Simulation summary

Crystal, System, Functional, Remark, Shift of the vacuum level by the adsorbate (relative to the adsorbate-free surface) [eV]
"hydroxylated monoclinic HfO2(-111), with 2.3 terminal OH and 2.3 bridging OH per nm²", "intact adsorbed SiCl4, coverage 0.76 per nm²", r²SCAN on r²SCAN+rVV10 geometries, "at best metastable, as a reacted form is lower", 0.51